DFT results

Compound & Case & Functional & Remark & Reaction enthalpy at 298 K [eV] \\
\hline
reaction WCl6(g) + 3 chd(g) → W(s) + 3 C6H6(g) + 6 HCl(g) & chd: 1,3-cyclohexadiene & ωB97M-V with measured sublimation enthalpies & this method missed its lab check & -1.23 \\